Computed values

When a neutral V_Pd center in CoPd2Ni9 (P4/mmm) (pure-element reservoirs, 48-atom supercell) is calculated with BEEF-vdW (remark: doubtful: it includes the strain energy of another functional's geometry), the formation energy E_f is 1.08 eV. When the (1 1 0) Ba2SrSeO6 surface (Fm-3m) (5.9 Å thick) is calculated with r²SCAN+SOC, the CBM depth below vacuum is 2.25 eV. We ran HISS on InAl4AsSb4 (R3m) and found that its CBM effective mass is 0.14 m_e. When an O_N center (site 4 of 5) in Ti6Cr2C3N5 (P1) (1/10 substitution) is calculated with HSE, the mean density of states in a window of roughly ±0.4 eV centred on E_F is 0.187 states/eV per atom, the near-E_F spin polarization is -35.40 %, the net magnetic moment of the simulation cell (spin only) is 8.094 Bohr magnetons and the largest on-site spin moment is 2.323 Bohr magnetons. When the (0 1 0) Sn5HgSe6 surface (C2/m) (12.5 Å thick) is calculated with DFT-LDA, the ionization potential (IP) is 4.60 eV. We ran SevenNet-l3i5 (machine-learned potential) on CaNi2P4 (Fddd) and found that its polycrystalline shear modulus in the Voigt-Reuss-Hill approximation is 28.53 GPa, its isotropic Young's modulus in the Voigt–Reuss–Hill (VRH) scheme is 78.25 GPa, its ν_H is 0.371, its longitudinal sound speed in the polycrystalline material is 5.849 km s⁻¹, its isotropic aggregate V_S is 2.645 km s⁻¹ and its Θ_D (elastic) is 349.7 K. We ran PET-OMAD-S (machine-learned potential) on Pt2Se3S (P2/m) (remark: doubtful: it includes the strain energy of another functional's geometry) and found that its enthalpy of formation is -0.40 eV atom⁻¹. When a neutral V_O center in β-HCoO2 (pure-element reservoirs, 64-atom supercell) is calculated with r²SCAN, the formation energy E_f is 3.46 eV. When BaSr2Sc2O6 (I4/mmm) is calculated with SevenNet-l3i5 (machine-learned potential), the bulk modulus B_0 is 96 GPa. We ran MACE-MPA-0 (machine-learned potential) on BaGeOsO6 (P312) and found that its bulk modulus B_0 is 85 GPa. We ran HISS+SOC on the (010) surface of MgCdZnTe3 (Cm) (4.5 Å film) and found that its calculated energy gap is 3.38 eV. When Zr6B2CS3 (P-1) is calculated with r²SCAN, the unit-cell parameter a is 3.504 angstrom, the unit cell dimension b is 7.307 angstrom and the cell parameter along the c axis is 8.110 angstrom.